DFT results

With r2SCAN+rVV10, we obtain for monolayer MoS2 with an adsorbed Ir_4 cluster (lowest-energy 3D or upright configuration) a minimum Ir-Ir interatomic distance in the cluster of 2.52 angstrom, a shortest bond length to surface S of 2.21 angstrom, a net Bader charge of the cluster of 0.37 e, a net Hirshfeld spin moment of the cluster of 2.8 μB and an E_adh, frozen free-cluster reference (positive = bound) of 6.85 eV.

Calculations on Ir_4 cluster on the clean RuAl(110) surface (most stable horizontal arrangement) with DFT-PBEsol yield a minimum Ir-Ir interatomic distance in the cluster of 2.42 angstrom, a shortest bond length to surface Al of 2.43 angstrom, a net Bader charge of the cluster of -1.94 e, a net Hirshfeld spin moment of the cluster of 0.0 μB and an E_adh, frozen free-cluster reference (positive = bound) of 14.48 eV.

Calculations on Ir_6 on clean β-Mo2N(001) (lowest-energy 3D or upright configuration) with DFT-PBEsol yield a minimum Ir-Ir interatomic distance in the cluster of 2.40 angstrom, a shortest bond length to surface Mo of 2.45 angstrom, a net Bader charge of the cluster of -2.86 e, a net Hirshfeld spin moment of the cluster of 0.0 μB and an E_adh, frozen free-cluster reference (positive = bound) of 23.85 eV.

With r2SCAN+rVV10, we obtain for Ir_2 adsorbed on 4H-SiC(0001) precovered with 1 ML of H (one atop each topmost Si) (lowest energy found, reactions with the surface allowed) (remark: it reacts with the surface, and a lower structure may well be missing) a minimum Ir-Ir interatomic distance in the cluster of 2.76 angstrom, a shortest bond length to surface H of 1.59 angstrom, a net Bader charge of the cluster of -1.04 e, a net Hirshfeld spin moment of the cluster of 0.0 μB and an E_adh, frozen free-cluster reference (positive = bound) of 7.97 eV.

With r2SCAN+rVV10, we obtain for Ir ad-cluster of 4 atoms on Pt(111) (lowest-energy 3D or upright configuration) (remark: includes a change of the slab's own moment) a minimum Ir-Ir interatomic distance in the cluster of 2.43 angstrom, a shortest bond length to surface Pt of 2.55 angstrom, a net Bader charge of the cluster of 0.38 e, a net Hirshfeld spin moment of the cluster of 2.0 μB and an E_adh, frozen free-cluster reference (positive = bound) of 11.45 eV.

Calculations on a 2-atom Ir cluster on Co(0001) (lowest flat-lying form) with RPBE yield a minimum Ir-Ir interatomic distance in the cluster of 2.56 angstrom, a shortest bond length to surface Co of 2.35 angstrom, a net Bader charge of the cluster of -0.74 e, a net Hirshfeld spin moment of the cluster of 2.6 μB and an E_adh, frozen free-cluster reference (positive = bound) of 7.01 eV.

With r2SCAN+rVV10, we obtain for a 3-atom Ir cluster on bare β-Si3N4(0001) (lowest heaped or upright form) (remark: the surface is metastable, as it has a lower form) a minimum Ir-Ir interatomic distance in the cluster of 2.36 angstrom, a shortest bond length to surface N of 1.99 angstrom, a net Bader charge of the cluster of -0.17 e, a net Hirshfeld spin moment of the cluster of 2.7 μB and an E_adh, frozen free-cluster reference (positive = bound) of 9.59 eV.

Calculations on a 3-atom Ir cluster on bare rutile TiO2(110) (lowest flat-lying form) with r2SCAN+rVV10 (remark: depends on the slab's thickness) yield a minimum Ir-Ir interatomic distance in the cluster of 2.40 angstrom, a shortest bond length to surface O of 2.04 angstrom, a net Bader charge of the cluster of 0.55 e, a net Hirshfeld spin moment of the cluster of 1.1 μB and an E_adh, frozen free-cluster reference (positive = bound) of 5.61 eV.